Q: What does PET-OMAD-S (machine-learned potential) give for Ti5Cu (Cmmm) (remark: doubtful: it relaxed to a cell whose proportions differ from the given one's by over 8%; without LO-TO splitting)?
A: The highest Γ-point phonon frequency is 276 1/cm.